With LAK on r2SCAN geometries, we obtain for a hydroxyl's H at interstitial H (charge +1) in In-Ga-Zn oxide (amorphous, 10:1:1 metal atomic ratio) (remark: such values missed their lab check, which had only other elements; a learned potential made the glass; some sites aren't minima in HSE06; some sites include a lasting rearrangement of the glass) a size of the quadrupole coupling C_Q of ²H (mean over 15 sites) of 0.233 MHz, a size of the quadrupole coupling C_Q of ²H (lowest of 15 sites) of 0.115 MHz, a size of the quadrupole coupling C_Q of ²H (highest of 15 sites) of 0.281 MHz, a scatter (1σ) of the size of the quadrupole coupling C_Q of ²H (over 15 sites) of 0.050 MHz, a size of the quadrupole coupling C_Q of ²H (mean over the 4 sites where its O is bonded to 2 In) of 0.257 MHz and a size of the quadrupole coupling C_Q of ²H (mean over the 4 sites where its O is bonded to 2 In and 1 Zn) of 0.223 MHz.
With r2SCAN, we obtain for an H on metal at an O vacancy holding two H (charge +2) in amorphous InZnO_x (In/Zn = 1/1) (remark: such values missed their lab check, which had only other elements; a learned potential made the glass; some sites aren't minima in HSE06) a size of the quadrupole coupling C_Q of ²H (mean over 4 sites) of 0.042 MHz, a size of the quadrupole coupling C_Q of ²H (lowest of 4 sites) of 0.037 MHz, a size of the quadrupole coupling C_Q of ²H (highest of 4 sites) of 0.049 MHz and a scatter (1σ) of the size of the quadrupole coupling C_Q of ²H (over 4 sites) of 0.006 MHz.